Calculated properties

We ran r2SCAN on Ga$_4$NP$_2$Sb (space group R3m, no. 160) (remark: without LO-TO splitting) and found that its highest-frequency Γ mode without LO–TO splitting is 616 1/cm.
We ran r2SCAN on Ir$_2$RhAl$_3$ (space group Cmmm, no. 65) (remark: without LO-TO splitting) and found that its highest-frequency Γ mode without LO–TO splitting is 367 1/cm.